DFT results

We ran r2SCAN on Cu substituting for Mn in cubic CsMnF3 (Pm-3m) (1 in 6) and found that its net spin moment of the cell is 3.995 μB and its largest spin moment on one atom is 4.593 μB.

When the Cd(Y) defect in tetragonal yttrium vanadate (YVO₄) (I4₁/amd) (16.7% Cd doping) is calculated with PBEsol (remark: doubtful: the moment doesn't fit the electron count, so bands are partly filled on this k-mesh), the net spin moment of the cell is 0.802 μB and the largest spin moment on one atom is 0.062 μB.

When Ge substituting for Ga (site 4 of 4) in InGa2N3 (P3m1) (25% Ge) is calculated with rSCAN (remark: doubtful), the net spin moment of the cell is 0.106 μB and the largest spin moment on one atom is 0.025 μB.

We ran revPBE on the W(V) defect in monoclinic gold aluminum vanadium oxide (AuAlV₂O₇) (C2) (site fraction 1/6) and found that its net spin moment of the cell is 1 μB and its largest spin moment on one atom is 0.379 μB.

We ran PBEsol on the Co(Ni) defect in ilmenite-type MnNiO₃ (R3̄) (site fraction 1/8) and found that its net spin moment of the cell is 7 μB and its largest spin moment on one atom is 2.463 μB.

We ran rSCAN on the Sb(Cd) defect in trigonal cadmium zinc sulfide (CdZn₂S₃) (P3m1) (site fraction 1/4) and found that its net spin moment of the cell is 1 μB and its largest spin moment on one atom is 0.227 μB.

When the N(O) defect in double perovskite Ba₂CaOsO₆ (16.7% N doping) is calculated with HSE06, the net spin moment of the cell is 1 μB and the largest spin moment on one atom is 0.776 μB.

When the Cl(O) defect in tetragonal scheelite bismuth orthovanadate (12.5% Cl doping) is calculated with PBEsol, the net spin moment of the cell is 1 μB.